one additional O atom incorporated in an amorphous Ta75Si25 matrix, in one cell, at the most stable site, with nearby atoms Ta 2.07, Ta 2.11, Ta 2.12, Ta 2.14, Ta 2.15 Å away, without zero-point energy / PBEsol on rescaled r2SCAN geometries (remark: not checked against measurements; a learned potential made the glass) / solution energy per atom at the most stable site relative to triplet O2 gas: -3.97 eV
face-centered cubic Rh(100) coated with a thin melt-quenched SiOCH film, layer of 47 atoms per nm², mean of 2 samples, 116 Å² surface cell / r2SCAN + Boltzmann transport (remark: this method missed its lab check; a learned potential made the layer) / diffuse scattering fraction 1 - p (0 for specular scattering): 0.772 / resistivity increase due to surface scattering times film thickness, per surface, for thick films: 5.14 μΩ cm nm
vacuum-separated HfO2 (100) slab containing 8 cation planes and constructed from the tetragonal structure (space group P42/nmc), indexed on a 3.6 × 3.6 × 5.2 Å cell, 1×2 cell, bare / r2SCAN+rVV10 (remark: this method missed its lab check; it may have no barrier to the lower form; only metastable) / cation interlayer relaxation Δd_7,8 vs. bulk (counted from the higher-E_vac surface): -23.3 %
hydrogen-passivated (2×1) reconstruction of the germanium (001) surface, outside the reaction site, reaction Ge2H6(g) → GeH3* + GeH3* (dissociative adsorption; GeH3 goes to the Sn atom and GeH3 to the Ge atom) at the two atoms of one dimer (bare Ge and bare Sn), 2.56 nm² cell / rev-vdW-DF2//r2SCAN+rVV10 (remark: not checked against measurements) / E_ads before reaction (negative = bound): -0.49 eV / ΔE_rxn from the separated reactants to the product, at the most favourable site found: -1.48 eV
amorphous TiO2 with 4.1 OH per nm², reaction [C4H9S]* + Ru(tmm)(CO)3 → [C4H9S]Ru(tmm)(CO)2* + CO (Ru(tmm)(CO)3 = tricarbonyl(trimethylenemethane)ruthenium) at a full inhibitor layer of butanethiol (bound by BuSH + OH* → C4H9S* + H2O; 2.7 per nm²), less one molecule per cell,, 1.46 nm² cell, gas at 10 Pa / transition-state theory on ωB97M-V//r2SCAN+rVV10 (remark: not checked against measurements; from a constrained structure, not a true saddle; one patch of a glass that a learned potential made; with estimated vibrations) / log10 of the net turnover frequency in s⁻¹ at 150 °C, neglecting competing reactions: -5.4 / log10 of the net turnover frequency in s⁻¹ at 250 °C, neglecting competing reactions: -4.5 / log10 of the net turnover frequency in s⁻¹ at 350 °C, neglecting competing reactions: -3.8
gas-phase reaction ZrEt(NMe2)3 → ZrH(NMe2)3 + C2H4 / transition-state theory on ωB97M(2)//PBE0-D3(BJ) (remark: not checked against measurements) / log10 of the HPL rate constant k∞ in s⁻¹ at 200 °C: -3.0 / log10 of the HPL rate constant k∞ in s⁻¹ at 300 °C: -0.3 / log10 of the HPL rate constant k∞ in s⁻¹ at 400 °C: 1.7
reaction MoH(Cp)* → Mo(Cp)* + H* on Si-terminated Mo3Si(110) / harmonic transition-state theory on rev-vdW-DF2 (remark: this method missed its lab check on barriers) / log₁₀ of the forward rate constant kf (s⁻¹) at 200 °C: 9.4 / log₁₀ of the forward rate constant kf (s⁻¹) at 300 °C: 10.1 / log₁₀ of the forward rate constant kf (s⁻¹) at 400 °C: 10.6 / log10 kb (s⁻¹ per site, unit coverages) at 300 °C: 10.9
indium gallium zinc oxide (space group R3m), N_O center, ordered model, (3 Ga + 1 Zn)-coordinated O site, neutral, 1 unpaired electron, 1e20 defects/cm³, 300 K, relaxation-time approximation / PBEsol (partly with r2SCAN force constants) + T-matrix and Boltzmann transport (remark: the same calculation in r2SCAN missed its lab check; leaves out scattering by the defect's spin or reorientation; the real, disordered material conducts heat much less well) / frequency below which phonons contribute 50% of κL: 1.6 THz / cutoff phonon mean free path for 50% accumulation of κ_lat: 190 nm
amorphous Ga-Zn oxide (Ga:Zn = 1:2), Zn atom (bonded to 4 O; 3.54 Å from the defect) at an O vacancy (charge +2; the missing O was bonded to 2 Ga and 2 Zn; nearest metals Ga at 2.1 Å, Zn at 2.4 Å, Zn at 2.8 Å, Ga at 3.0 Å and Zn at 3.4 Å) / HSE06 on r2SCAN geometries (remark: such values missed their lab check; a learned potential made the glass; includes a lasting rearrangement of the glass) / nuclear quadrupole coupling constant C_Q of ⁶⁷Zn: 28.6 MHz
amorphous mixed oxide of indium, gallium and zinc in the atomic proportions 1:3:2, O atom (bonded to 1 In, 1 Ga and 1 Zn at 1.92 to 2.05 Å), defect-free, quenched sample 7 / HSE06 on r2SCAN geometries (remark: such values missed their lab check; a learned potential made the glass) / ¹⁷O C_Q: -4.17 MHz
4H-SiC (11-20) surface with all dangling bonds capped by H, neutral B atom on C's site, 1.07 nm² cell / r2SCAN+rVV10 / avg. B-host bond length (top atomic layer): 2.01 angstrom / avg. B-host bond length (B in atomic layer 2): 1.96 angstrom / avg. B-host bond length (B in atomic layer 3): 1.95 angstrom / mean length of the B atom's bonds to the host (in the fourth atomic layer): 1.94 Å / mean length of the B atom's bonds to the host (in the fifth atomic layer): 1.94 Å / mean length of the B atom's bonds to the host (in the top atomic layer, without that site's H): 1.95 Å
free pair of neutral phosphorus and manganese atoms, lowest electronic state found, relative to the separate atoms / scalar-relativistic r2SCAN (remark: not checked against measurements) / interatomic potential at 0.2 Å: 7228.2 eV / interatomic potential at 0.25 Å: 4628.0 eV / interatomic potential at 0.3 Å: 3037.0 eV / interatomic potential at 0.35 Å: 2056.9 eV / interatomic potential at 0.4 Å: 1445.1 eV / interatomic potential at 0.45 Å: 1045.2 eV